DFT results

DFT-HSE06 predicts that MgScPt6 (P4/mmm) has a calculated VBM–CBM gap of 0.00 eV.

SevenNet-l3i5 (machine-learned potential) predicts that Al3CuAg (#164) has an elastic stiffness c11 of 111.8 GPa, an elastic stiffness c12 of 83.32 GPa, an elastic stiffness c13 of 62.83 GPa, an elastic stiffness c33 of 78.74 GPa and an elastic stiffness c44 of 22.00 GPa.

SevenNet-l3i5 (machine-learned potential) predicts that Pt4La4Sr (#87) has an average volume per atom of 31.8 Å^3/atom.

TPSS gives Cd on the Cr site (CdCr) (4-fold site) in Cr23C6 (#225) (1 in 23) (remark: doubtful: it includes the strain energy of another functional's geometry) a substitution energy E_sub of 1.86 eV.

DFT (LDA) predicts that Ga on the Au site (GaAu) in Ag3AuSc2 (#99) (1 in 4) (remark: doubtful: it includes the strain energy of another functional's geometry) has a substitution energy E_sub of 0.64 eV.

BEEF-vdW gives Hf2CSb (#194) (remark: doubtful: it includes the strain energy of another functional's geometry) an E_form of -0.74 eV/atom.

HSE06+D3(BJ) gives HfZrVSe6 (R3) (remark: doubtful: the cells may be in different spin or electronic states, so their differences needn't come from the stated change) a largest single-site spin moment (m_max) of 1.194 Bohr magnetons.

DFT-HSE06 gives a neutral vacant Eu site (VEu) in RhEuSi3 (#107) (25-atom cell) a D(E) averaged from about 0.4 eV below to about 0.4 eV above EF of 0.384 states/eV per atom, a near-EF spin polarization of 8.25 %, a cell spin magnetic moment of 27.49 Bohr magnetons and a largest single-site spin moment (m_max) of 6.840 Bohr magnetons.

r2SCAN+D3(BJ) predicts that Br on the Cl site (BrCl) (site 1 of 2) in ReRb2FCl5 (#107) (1 in 20) has a cell spin magnetic moment of 12 Bohr magnetons and a largest single-site spin moment (m_max) of 1.611 Bohr magnetons.

r2SCAN+D4 predicts that Li on the Ag site (LiAg) in AgNCO (#11) (12.5% Li) has a calculated widest gap in the density of states around EF of 3.429 eV and a calculated energy separation between the highest filled and lowest empty states of 3.429 eV.

DFT-r2SCAN gives N on the O site (NO) in NiFr2O2 (#139) (1 in 10) a cell spin magnetic moment of 9 Bohr magnetons and a largest single-site spin moment (m_max) of 1.310 Bohr magnetons.

N12-SX gives an atomically thin sheet of MgSb2F8 (#12) (1 layer) a calculated VBM–CBM gap of 6.45 eV.

DFT-PBEsol predicts that a neutral O interstitial in La3Cu4P4 (Immm) (33-atom cell) has a D(E) averaged from about 0.4 eV below to about 0.4 eV above EF of 0.336 states/eV per atom.

r2SCAN+rVV10 predicts that a neutral Al vacancy (next to 1 Ag, 2 Al, 3 Cu and 6 Ti) in Ti4AgCu3Al4 (Amm2) (36-atom cell) (remark: doubtful) has a cell spin magnetic moment of 16.19 Bohr magnetons.

DFT-HSE06 predicts that Zn4Se3Te (#121) has a calculated VBM–CBM gap of 2.18 eV.

r2SCAN+D3(BJ) gives I substituting for Se (site 1 of 8) in Ta2WMoSe8 (P3m1) (1 in 24) a substitution energy E_sub of 0.27 eV.

DFT-HSE06 predicts that a (11-20) slab of ZnTi4GeC2 (#187) (6.1 Å film) (remark: doubtful: it includes the strain energy of another functional's geometry) has a surface formation energy of 2.45 J/m^2.

DFT-r2SCAN gives Rb substituting for Fr (next to 3 Cl and 3 H) in Fr3HCl2 (P-3m1) (1 in 12) a lattice parameter a of 4.883 Å, a lattice constant c of 12.08 Å, a mean dopant–neighbour distance over the 6 closest atoms of 3.317 Å and a per-atom volume change ΔV/V0 of -1.414 %.

DFT-r2SCAN gives In on the Mg site (InMg) (3-fold site) in Zn4Mg7Ca3 (#12) (1 in 21) a lattice parameter a of 16.84 Å, a b of 4.443 Å, a lattice constant c of 10.61 Å, a mean dopant–neighbour distance over the 3 closest atoms of 2.815 Å and a per-atom volume change ΔV/V0 of -0.264 %.

DFT-HSE06 gives the (110) surface of ScAg8 (I4/mmm) (6.1 Å film) a D(E) averaged from about 0.2 eV below to about 0.2 eV above EF of 0.357 states/eV per atom.

HSE12s gives V3Ti5C4 (#8) a D(E) averaged from about 0.4 eV below to about 0.4 eV above EF of 0.513 states/eV per atom.

vdW-DF-cx gives Br on the Se site (BrSe) (site 2 of 4) in Zn5Cd3Se4Te4 (#160) (25% Br) a calculated energy separation between the highest filled and lowest empty states of 0.000 eV.

DFT (LDA) gives a neutral vacant Mg site (VMg) in Zn5Mg2Te7 (#44) (28-atom cell, from the pure elements) (remark: doubtful: it includes the strain energy of another functional's geometry) a defect formation energy of 3.62 eV.

DFT-r2SCAN predicts that As substituting for Ge (site 1 of 2) in SnGe2Si13 (P-42m) (1 in 4) has a lattice parameter a of 5.545 Å, a lattice constant c of 11.02 Å, a mean dopant–neighbour distance over the 4 closest atoms of 2.431 Å and a per-atom volume change ΔV/V0 of -0.276 %.